| crystal | case | theory | remark | ¹⁷O quadrupole coupling constant (C_Q) [MHz] |
|---|---|---|---|---|
| amorphous InGaZnO4 of low density (5.24 g/cm³) | O atom (bonded to 2 In, 1 Ga and 1 Zn; 3.29 Å from the defect) at an O vacancy holding one H (charge +1; as H on metal; the missing O was bonded to 1 In, 1 Ga and 1 Zn; nearest metals Zn at 1.9 Å, In at 2.2 Å, Zn at 2.7 Å, Ga at 2.9 Å and In at 3.2 Å) | HSE06 on r2SCAN geometries | such values missed their lab check; a learned potential made the glass | -2.85 |